Task: estimate the HSE03 result for ZrTiPd2Si4 (P4mm).
Answer: computed band gap 0.0 eV

Q: What does SevenNet-l3i5+D3(BJ) (machine-learned potential) give for Hf2PtSe3STe2 (Cm) (+2% biaxial strain in the (001) plane) (remark: without LO-TO splitting)?
A: The highest phonon wavenumber at q = 0 (without LO–TO splitting) is 296 cm-1.

Q: What does r²SCAN give for GaNaFr2Cl6 (Fm-3m)?
A: The average electron effective mass is 0.48 m_e.

Q: What does MACE-MPA-0 (machine-learned potential) give for ZnSr3Ge3Si2 (P-62m) (remark: without LO-TO splitting)?
A: The highest phonon wavenumber at q = 0 (without LO–TO splitting) is 217 cm-1.